Computed values

We ran SevenNet-0 (machine-learned potential) on the (100) surface of Ni2GaSb [Pmn21] (5.4 Å film) and found that its γ_surf is 0.99 J/m².